Computed values

Within PBE, orthorhombic HfVB4 (space group Immm, #71) is found to have an average bond length from V to its 12 closest atoms of 2.423 Å.